At the AM05 level, substitutional N on the S site (N_S) (4-fold site) in Ag2V3S6Te in P-62m (16.7% N) shows an electronic density of states near the Fermi level (within about 0.4 eV) of 0.507 states/eV per atom.
According to DFT-PBEsol, Se substituting for Cl in K4HClBr2 in P2/m (1 in 4) has a substitution energy of 3.41 eV.
According to hybrid DFT (HSE06), substitutional Se on the O site (Se_O) (site 3 of 5) in CaGe2O5 in P-1 (10% Se) has a lattice parameter a of 5.503 angstrom, a b of 5.772 angstrom, a length of lattice vector c of 7.002 angstrom, a doped-site bond distance d_avg, averaged over the 2 nearest neighbours of 2.381 angstrom and a relative variation of the volume per atom of 8.672 %.
According to DFT (LDA), substitutional Hf on the Sn site (Hf_Sn) in ZrSnS2Se2 in P-3m1 (1 in 4) has a substitution energy of -2.87 eV.
According to hybrid DFT (HSE06), the (001) face of Ag3Te2 in P-421m (10.2 Å film) has an electronic density of states near the Fermi level (within about 0.2 eV) of 0.426 states/eV per atom.
At the DFT (r2SCAN) level, the (100) face of YbRu2Si2 in I4/mmm (6.2 Å film) shows a specific surface energy of 2.21 J m⁻².
At the hybrid DFT (HSE06) level, the (100) face of CsRbBr2F2 in I4mm (4.2 Å film) shows a calculated electronic band gap of 3.86 eV.
According to hybrid DFT (HSE06), Sc8C2N3 in C2/m has a calculated electronic band gap of 0.00 eV.